Calculated properties

Task: estimate the DFT-PBEsol result for tetragonal Cu2PtIr in P4mm.
Answer: lowest optical phonon at the zone centre (negative if imaginary) 108.5 cm⁻¹, resistivity from phonons at 300 K (in the basal plane) 13.28 μΩ cm, resistivity from phonons at 300 K (along c) 19.00 μΩ cm, electron-phonon coupling constant λ 0.356 and electrons' mean free path at 300 K 6.453 nm

Task: estimate the DFT-PBEsol result for rhombohedral AuYSe2 in R-3m.
Answer: bulk modulus 50 GPa

Q: What does DFT-PBEsol give for Ag2Cu5 in I4/mmm?
A: The volume is 12.9 Å³ per atom.

Task: estimate the DFT-PBEsol result for trigonal TiSi4TaC6 in P3m1 (biaxial ε∥ = +2.4%, (10-10) plane) (remark: doubtful: the average over energy may be far from the value at the Fermi level itself, and can even change the other way).
Answer: density of states within about 0.4 eV of the Fermi level 0.189 states/eV per atom

Q: What does DFT-PBEsol give for SrMg3Ag2 in P6/mmm?
A: The resistivity times mean free path, ρλ (in the basal plane) is 13.34 10⁻¹⁶ Ω m², the resistivity times mean free path, ρλ (along c) is 9.147 10⁻¹⁶ Ω m², the Poisson's ratio (Hill average) is 0.291, the longitudinal speed of sound in a polycrystal is 4.062 km/s, the transverse speed of sound in a polycrystal is 2.206 km/s and the elastic Debye temperature is 255.8 K.

Q: What does DFT (LDA) give for monoclinic ordered Sr0.5Ca0.5I1.5Br0.5 in C2/m (remark: doubtful: it includes the strain energy of another functional's geometry)?
A: The energy of mixing from SrCaI4 and SrCaBr4 in the P2/m structure is 2.398 meV/atom.

Q: What does HSEsol+SOC give for orthorhombic Nb2ZrC2 in Immm?
A: The density of states within about 0.2 eV of the Fermi level is 0.239 states/eV per atom.

Task: estimate the WC result for orthorhombic Cu5Co in Cmmm.
Answer: density of states within about 0.2 eV of the Fermi level 0.844 states/eV per atom, spin polarisation near the Fermi level -64.04 % and largest spin moment on one atom 1.337 μB